r2SCAN+rVV10 predicts that the etch step (*N)(*O)2Si(NH2) + HCl(g) → (*N)(*O)SiCl(NH2) + *OH (HCl breaking the Si-O back bond) on amorphous Si2N2O terminated with 1.7 NH2, 3.4 OH and 3.4 NH groups per nm² (cleavage of the 1.63 Å bond of the Si initially coordinated by O at 1.63 and 1.64 Å and N at 1.71 and 1.72 Å, cell area 1.18 nm²) (remark: one patch of a glass that a learned potential made; one site of one small amorphous model; the saddle covers only a later part of the step; the surface is metastable, as it has a lower form) has a Si-Cl distance at the transition state (a bond that the reaction forms) of 2.34 Å, a O-H distance at the transition state (a bond that the reaction forms) of 0.97 Å, a Cl-H distance at the transition state (a bond that the reaction breaks) of 2.43 Å and a Si-O distance at the transition state (a bond that the reaction breaks) of 1.95 Å.